DFT results

Within DFT (PBE), CdPbO$_{2}$ (space group P4mm) is found to have a calculated smallest direct gap of 1.679 eV.